Computed values

TeO3 (R-3c), Li substituting for Te, 1 in 8; r²SCAN; lattice parameter along the a axis: 4.931 Å; c-axis lattice parameter: 13.21 Å; mean dopant–neighbour distance over the 6 closest atoms: 1.996 Å; ΔV/V (per-atom volumes): 0.439 %
tetragonal La2NiY (P4mm, #99), Pt incorporated on the Ni sublattice, substituted fraction x = 1/8; r²SCAN; substitution energy: -1.97 eV
Hf3Sb (I-4), (110) surface, 15.7 Å film; HSE06; calculated bandgap: 0.00 eV
trigonal PtS10Sn4 (P-3m1, #164), Sb incorporated on the S sublattice (site 3 of 5), substituted fraction x = 1/30; r2SCAN+D3(BJ) (remark: doubtful: the moment doesn't fit the electron count, so bands are partly filled on this k-mesh); total magnetization of the cell: 0.750 μ_B; maximum spin magnetic moment on a single atom: 0.215 μ_B
monoclinic Cu7Pd3 (C2/m, #12); PBEsol; near-Fermi-level density of states (DOS, window half-width ≈ 0.2 eV): 0.334 states/eV per atom; isotropic shear modulus μ (Hill approximation): 57.98 GPa; E_Hill: 157.0 GPa; ν (Hill average): 0.354; isotropic aggregate V_P: 5.002 km/s; S-wave velocity of the polycrystalline material: 2.378 km/s
trigonal HfNbS6Sn (P312, #149), ultrathin sheet, layer number N = 1; r2SCAN+D3(BJ); average nearest-neighbour interatomic distance: 2.502 Å; vertical height h between the lowest and highest atoms: 2.857 Å; lattice parameter along the a axis: 6.297 Å
rhombohedral BaCaGaIr (R3m, #160), (11-20) surface plane, slab thickness = 8.6 Å; LDA (remark: doubtful: it includes the strain energy of another functional's geometry); surface energy σ: 0.88 J/m^2
HgZn4SeTe4 (R3m); PET-OMat-S+D3(BJ) (machine-learned potential); ΔE_f: -0.35 eV/atom
rhombohedral Co5Pd3 (R3m, #160), (11-20) surface plane, slab thickness = 6.5 Å; r2SCAN+rVV10; electron work function: 4.55 eV
cubic Al2CNb3 (P4132, #213), Ca incorporated on the Nb sublattice, substituted fraction x = 1/12; r2SCAN+rVV10; substitution energy: 2.70 eV
cubic AlCoMn2 (F-43m, #216), Au incorporated on the Co sublattice, Au doping level: 12.5%; rVV10 (remark: doubtful: the moment doesn't fit the electron count, so bands are partly filled on this k-mesh); calculated HOMO-LUMO gap: 0.000 eV
orthorhombic GeTi (Cmcm, #63), (001) surface plane, slab thickness = 16.5 Å; PBEsol; electron work function: 3.98 eV
orthorhombic GaSi3Ti2 (Amm2, #38), (010) surface plane, slab thickness = 5.3 Å; r²SCAN; electron work function: 4.43 eV
trigonal Hf3Se4Te2 (P3m1, #156); r²SCAN; near-Fermi-level density of states (DOS, window half-width ≈ 0.4 eV): 0.148 states/eV per atom
MnCo2Se6 (C2/m), sheet, 1 layer; LDA; near-Fermi-level density of states (DOS, window half-width ≈ 0.2 eV): 0.436 states/eV per atom; spin polarization P close to the Fermi level: 4.71 %; maximum spin magnetic moment on a single atom: 2.876 μ_B
InGa4Al3Sb8 (R3m), Cd substituting for Ga (site 4 of 4), 1 in 16; TM (remark: doubtful: it includes the strain energy of another functional's geometry); substitution energy: 0.73 eV
Na2MoCl2F4 (C2/m); LDA; magnetic moment: 0.22 μB per atom
monoclinic S3SeTaW (Cm, #8); r2SCAN+D3(BJ); near-Fermi-level density of states (DOS, window half-width ≈ 0.2 eV): 0.440 states/eV per atom
orthorhombic MgO3V (Cmcm, #63); PBEsol; magnetic moment: 0.20 μB per atom
trigonal Ca3Cu4Sr (P3m1, #156); SevenNet-l3i5 (machine-learned potential); stiffness matrix element C44: 7.70 GPa; ν (Hill average): 0.322; isotropic aggregate V_P: 3.313 km/s; S-wave velocity of the polycrystalline material: 1.697 km/s; θ_D from elastic constants: 185.6 K
CaSc4Pd5 (P4/mmm), (110) surface, 9.4 Å film; vdW-DF3-opt2; near-Fermi-level density of states (DOS, window half-width ≈ 0.2 eV): 0.644 states/eV per atom
Ag2CuMg, thin film exposing the (100) face, t_film ≈ 10 Å, surface ∥ parent {110}_tet; mBEEF (remark: doubtful); electron work function: 4.08 eV
Ba4ZrTa3O12 (R-3m); r²SCAN; ΔE_f: -3.19 eV/atom
monoclinic Hf2Se3Te (Pm, #6); LDA; calculated HOMO-LUMO gap: 0.000 eV
trigonal BaO6RuSb (P312, #149), neutral O vacancy, 27 atoms per supercell, pure elements as reference; r²SCAN; defect formation enthalpy ΔH_f: 3.57 eV
monoclinic InNa2S4Tl (P2/m, #10), Cd incorporated on the Tl sublattice, substituted fraction x = 1/4; r²SCAN; lattice parameter along the a axis: 6.704 Å; lattice parameter b: 3.841 Å; c-axis lattice parameter: 7.034 Å; mean dopant–neighbour distance over the 6 closest atoms: 2.705 Å; ΔV/V (per-atom volumes): -0.572 %
orthorhombic AsCdPSi (I212121, #24); HSE12; calculated largest energy gap near the Fermi level: 2.081 eV; calculated HOMO-LUMO gap: 2.081 eV
orthorhombic BaIn2Pt (Cmcm, #63), (110) surface plane, slab thickness = 8.4 Å; MVS; near-Fermi-level density of states (DOS, window half-width ≈ 0.2 eV): 0.495 states/eV per atom
SbSeO (C2), sheet, 1 layer; rev-vdW-DF2; electron affinity (EA): 3.87 eV
tetragonal Co4Ge6Mn (I-42m, #121); r²SCAN; near-Fermi-level density of states (DOS, window half-width ≈ 0.4 eV): 0.359 states/eV per atom; spin polarization P close to the Fermi level: -13.34 %; maximum spin magnetic moment on a single atom: 4.180 μ_B
NbVRu2 (P4/mmm), neutral Nb vacancy, 32-atom cell, from the pure elements; PET-OMat-S (machine-learned potential); defect formation enthalpy ΔH_f: 2.49 eV
tetragonal AsGa4Sb3 (P-4m2, #115); HSE06; calculated largest energy gap near the Fermi level: 0.689 eV; calculated HOMO-LUMO gap: 0.689 eV [measured: GaAs0.25Sb0.75 (alloy, F-43m): band gap = 0.68 eV (polycrystal, 300 K, optical)]